DFT results

With GGA-PBEsol, we obtain for tetragonal ScRhPtIn (I-4m2) an elastic Debye temperature of 321.1 K.
Calculations on orthorhombic AgCd2InSe2S2 (Fmm2) with GGA-PBEsol yield an elastic Debye temperature of 194.3 K.
Calculations on HfMn2Cu2Zn (Imm2) with MACE-MPA-0 (machine-learned potential) yield an elastic Debye temperature of 330.7 K.
Calculations on monoclinic VRh (P2/m) with HSE06 hybrid DFT yield an elastic Debye temperature of 462.3 K.